Computed values

crystal & space group & method & cell parameter a [angstrom] & observed \\
\hline
L12 AuCu3 & Pm-3m & DFT (r2SCAN) & 3.737 & a = 3.74 Å (ordered cubic) \\